compound & system & method & remark & Hirshfeld charge of the S atom (in the fourth atomic layer) [e] \\
\hline
hydrogen-terminated 4H-SiC(11-20) surface & neutral S atom on C's site, simulation cell of area 1.07 nm² & r2SCAN+rVV10 & includes a rearrangement of the surface & 0.07 \\